First-principles data

* a free-standing (111) film of 5 cation layers cut from polar orthorhombic (Pca21) Hf0.5Zr0.5O2, polar axis c, Hf and Zr in alternate planes, 1×2 cell, with 3 × (OH⁻ added on the positive face and H⁺ added on the negative face) per 91 Å² cell: r²SCAN+rVV10 (remark: not checked against measurements) mean cation q_Bader (cation layer 1 from the +P face) 2.64 e, mean cation q_Bader (cation layer 2 from the +P face) 2.67 e, mean cation q_Bader (cation layer 3 from the +P face) 2.67 e, mean cation q_Bader (cation layer 4 from the +P face) 2.67 e, mean cation q_Bader (cation layer 5 from the +P face) 2.64 e
* vacuum-separated HfO₂ (100) slab containing 8 cation planes and constructed from the tetragonal structure (space group P42/nmc), planes indexed in a 3.6 Å × 3.6 Å × 5.2 Å cell, peroxide-type O adatom coverage of 1 per 37 Å² cell on each face: r²SCAN+rVV10 (remark: not checked against measurements; it may have no barrier to the lower form; only metastable) average cation Bader charge in cation layer 1 from the surface (averaged over both surfaces) 2.59 e, average cation Bader charge in cation layer 2 from the surface (averaged over both surfaces) 2.65 e, average cation Bader charge in cation layer 3 from the surface (averaged over both surfaces) 2.68 e, average cation Bader charge in cation layer 4 from the surface (averaged over both surfaces) 2.68 e
* substrate-free ZrO₂ film 8 cation layers thick, cut parallel to the (110) plane of the cubic Fm-3m crystal, bare surfaces: r²SCAN+rVV10 (remark: not checked against measurements; the film left that phase as it relaxed, and what it became depends on the search) average cation Bader charge in cation layer 1 from the surface (averaged over both surfaces) 2.61 e, average cation Bader charge in cation layer 2 from the surface (averaged over both surfaces) 2.66 e, average cation Bader charge in cation layer 3 from the surface (averaged over both surfaces) 2.67 e, average cation Bader charge in cation layer 4 from the surface (averaged over both surfaces) 2.69 e